CoGaSn2Sb3 in P-1 by r2SCAN+rVV10 -> density 6.32 g/cm3, energy relative to the most stable decomposition products 147 meV atom⁻¹, cohesive energy per atom 3.31 eV per atom, density of states at the Fermi energy 0.13 per eV per atom
Ba2MnO4 in I4/mmm by r2SCAN+U -> density 6.38 g/cm3, energy relative to the most stable decomposition products 27 meV atom⁻¹
Bi2TeSe6 in C2/m by r2SCAN+rVV10 -> density 6.11 g/cm3, energy relative to the most stable decomposition products 60 meV atom⁻¹, cohesive energy per atom 2.83 eV per atom
NaFeO(SeO3) in P21/c by r2SCAN+U+rVV10 -> density 4.25 g/cm3
Cs3Eu2Cl9 in P-3m1 by r2SCAN+rVV10 -> density 3.73 g/cm3, energy relative to the most stable decomposition products 33 meV atom⁻¹, cohesive energy per atom 3.73 eV per atom
Ga2TiO2 in P-1 by r2SCAN -> density 5.10 g/cm3, energy relative to the most stable decomposition products 70 meV atom⁻¹, cohesive energy per atom 5.14 eV per atom, density of states at the Fermi energy 0.20 per eV per atom
Mn3AlB in Pm-3m by SCAN -> density 5.18 g/cm3, density of states at the Fermi energy 0.44 per eV per atom
Tl5PbSi3 in P21/m by r2SCAN -> density 8.97 g/cm3, energy relative to the most stable decomposition products 38 meV atom⁻¹, cohesive energy per atom 2.99 eV per atom